Simulation summary

r2SCAN on r2SCAN+rVV10 geometries predicts that reacted Hf(NEtMe)4 (turned into C12H33HfN4 (with H from the slab, on O)) on α-quartz SiO2(0001) surface at a geminal hydroxyl coverage of 9.7 nm⁻² (coverage 0.70 × 10¹⁴ cm⁻²) (remark: other products may be lower) has a vacuum level (VL) shift due to the adsorbate, referenced to the adsorbate-free surface of -0.57 eV.